[DFT-PBE] ordered InGa0.5Al0.5O3 (space group Cm, No. 8): mean nearest-neighbour (NN) distance of indium for a coordination number of 4 = 2.109 Å
[DFT-PBE] ordered In0.5Sc0.25Al0.25N (space group Cm, No. 8): mean nearest-neighbour (NN) distance of indium for a coordination number of 4 = 2.161 Å
[DFT-r2SCAN] ordered In0.8Al0.2P0.8As0.2 (space group Cm, No. 8): mean nearest-neighbour (NN) distance of indium for a coordination number of 4 = 2.566 Å
[DFT-r2SCAN] Al5InP3As3 (space group Cm, No. 8): mean nearest-neighbour (NN) distance of indium for a coordination number of 4 = 2.534 Å, mean nearest-neighbour (NN) distance of aluminum for a coordination number of 4 = 2.427 Å
[DFT-PBE] AlInPSb (space group Cm): mean nearest-neighbour (NN) distance of indium for a coordination number of 4 = 2.684 Å, mean nearest-neighbour (NN) distance of aluminum for a coordination number of 4 = 2.584 Å
[DFT-PBEsol] ordered Ga0.5Al0.25In0.25As0.75Sb0.25 (space group Pmm2, No. 25): mean nearest-neighbour (NN) distance of indium for a coordination number of 4 = 2.689 Å
[DFT-PBEsol] AlIn3PAs3 (space group Pm): mean nearest-neighbour (NN) distance of indium for a coordination number of 4 = 2.602 Å, mean nearest-neighbour (NN) distance of aluminum for a coordination number of 4 = 2.465 Å
[DFT-PBEsol] ordered Al0.375In0.375Ga0.25N (space group Cm, No. 8): mean nearest-neighbour (NN) distance of indium for a coordination number of 4 = 2.113 Å, mean nearest-neighbour (NN) distance of aluminum for a coordination number of 4 = 1.923 Å
[DFT-PBEsol] ordered In0.25Ga0.375Al0.375N (space group Pm, No. 6): mean nearest-neighbour (NN) distance of indium for a coordination number of 4 = 2.109 Å
[r2SCAN+D3(BJ)] In4Te2SeS (space group Cm): mean nearest-neighbour (NN) distance of indium for a coordination number of 4 = 2.736 Å
[DFT-PBEsol] In5GaAl2P6Sb2 (space group Pm): mean nearest-neighbour (NN) distance of indium for a coordination number of 4 = 2.610 Å, mean nearest-neighbour (NN) distance of gallium for a coordination number of 4 = 2.488 Å
[DFT-PBE] In2O3 (indium oxide) (space group C2/m, No. 12): mean nearest-neighbour (NN) distance of indium for a coordination number of 4 = 2.150 Å
[r2SCAN+D3(BJ)] ordered In0.5Ga0.5Te0.5Se0.25S0.25 (space group Cm, No. 8): mean nearest-neighbour (NN) distance of indium for a coordination number of 4 = 2.687 Å, mean nearest-neighbour (NN) distance of gallium for a coordination number of 4 = 2.561 Å
[DFT-PBE] ordered In0.4Al0.6P0.4As0.6 (space group Cm, No. 8): mean nearest-neighbour (NN) distance of indium for a coordination number of 4 = 2.611 Å
[DFT-PBEsol] GaIn2B5N8 (space group Pm, No. 6): mean nearest-neighbour (NN) distance of indium for a coordination number of 4 = 2.158 Å
[DFT-PBEsol] ordered Al0.25In0.5Ga0.25N (space group Cm, No. 8): mean nearest-neighbour (NN) distance of indium for a coordination number of 4 = 2.130 Å, mean nearest-neighbour (NN) distance of aluminum for a coordination number of 4 = 1.929 Å